{"formula": "As2Ni9Zn", "sg": "P4/mmm, tetragonal", "xc": "HSE06", "enthalpy of formation [eV atom⁻¹]": -0.12}
{"formula": "CrN4Ta2Ti", "sg": "R3m, rhombohedral", "xc": "r²SCAN", "remark": "doubtful: it includes the strain energy of another functional's geometry", "enthalpy of formation [eV atom⁻¹]": -1.16}
{"formula": "CuPdTi4", "sg": "P4/mmm, tetragonal", "xc": "PBEsol", "enthalpy of formation [eV atom⁻¹]": -0.29}
{"formula": "C2H2Cl4", "sg": "P2_1/c, monoclinic", "xc": "rVV10", "enthalpy of formation [eV atom⁻¹]": -0.34}
{"formula": "AsBa2F2Mg2Sb", "sg": "P4mm, tetragonal", "xc": "PBEsol", "enthalpy of formation [eV atom⁻¹]": -2.03}
{"formula": "Li2O", "sg": "I41/amd", "experiment": "Li2O (Fm-3m): formation enthalpy -599 kJ/mol (298 K)", "xc": "SevenNet-l3i5 (machine-learned potential)", "enthalpy of formation [eV atom⁻¹]": -1.52}
{"formula": "PdFe5B2", "sg": "Immm", "xc": "HSE06", "remark": "doubtful: it relaxed to a cell whose proportions differ from the given one's by over 8%", "enthalpy of formation [eV atom⁻¹]": 0.01}
{"formula": "CHfMoN", "sg": "P3m1, trigonal", "xc": "MACE-MPA-0 (machine-learned potential)", "enthalpy of formation [eV atom⁻¹]": -0.42}
{"formula": "Sb2GeTe4", "sg": "I-4m2", "experiment": "Sb2GeTe4 (phase not stated): formation enthalpy -92 kJ/mol", "xc": "PBEsol", "enthalpy of formation [eV atom⁻¹]": -0.01}
{"formula": "Ni2Sb2Zr", "sg": "I4/mmm, tetragonal", "xc": "LAK", "enthalpy of formation [eV atom⁻¹]": -0.13}
{"formula": "S3Sn4Te", "sg": "Amm2, orthorhombic", "xc": "PET-MAD-S 1.6 (machine-learned potential)", "remark": "doubtful: it relaxed to a cell whose proportions differ from the given one's by over 8%", "enthalpy of formation [eV atom⁻¹]": -0.38}
{"formula": "Cl5MnRb3", "sg": "I4/mcm, tetragonal", "xc": "HSE06", "enthalpy of formation [eV atom⁻¹]": -1.94}
{"formula": "SeSiSn", "sg": "P4/nmm, tetragonal", "xc": "PBEsol", "enthalpy of formation [eV atom⁻¹]": -0.01}
{"formula": "N4Ru", "sg": "P-1, triclinic", "xc": "r²SCAN", "remark": "doubtful", "enthalpy of formation [eV atom⁻¹]": 0.59}
{"formula": "Cu3SSeTl2", "sg": "R3m, rhombohedral", "xc": "BEEF-vdW", "enthalpy of formation [eV atom⁻¹]": -0.19}
{"formula": "Hf5S4", "sg": "I4/m, tetragonal", "xc": "PET-OMat-S (machine-learned potential)", "enthalpy of formation [eV atom⁻¹]": -1.11}
{"formula": "Ge2HgPd8", "sg": "C2/m, monoclinic", "xc": "r²SCAN", "enthalpy of formation [eV atom⁻¹]": -0.35}
{"formula": "Al4As4GaInP2", "sg": "Cm, monoclinic", "xc": "MACE-MPA-0+D3(BJ) (machine-learned potential)", "enthalpy of formation [eV atom⁻¹]": -0.38}
{"formula": "Co2NiSi2", "sg": "P3m1", "xc": "PET-OMat-S (machine-learned potential)", "enthalpy of formation [eV atom⁻¹]": -0.11}
{"formula": "C28F14O6", "sg": "P2_1/c, monoclinic", "xc": "LDA", "remark": "doubtful: it includes the strain energy of another functional's geometry", "enthalpy of formation [eV atom⁻¹]": -0.74}
{"formula": "CrF6Mn", "sg": "R-3, rhombohedral", "xc": "r2SCAN+rVV10", "enthalpy of formation [eV atom⁻¹]": -2.96}
{"formula": "Al7Cd", "sg": "Fm-3m, cubic", "xc": "HSE06", "enthalpy of formation [eV atom⁻¹]": 0.08}
{"formula": "C8H5ClP4", "sg": "P-1, triclinic", "xc": "LDA", "remark": "doubtful: it includes the strain energy of another functional's geometry", "enthalpy of formation [eV atom⁻¹]": 0.20}
{"formula": "Au2Ni", "sg": "Cmmm, orthorhombic", "case": "Amm2 order", "xc": "PBEsol", "remark": "doubtful: it relaxed to a cell whose proportions differ from the given one's by over 8%", "enthalpy of formation [eV atom⁻¹]": 0.08}